Computed values

[PW91] titanium monoaluminide (space group P-6m2), neutral N_i, Ti-rich environment, 36 atoms per supercell (remark: doubtful: it includes the strain energy of another functional's geometry): formation energy E_f = -1.81 eV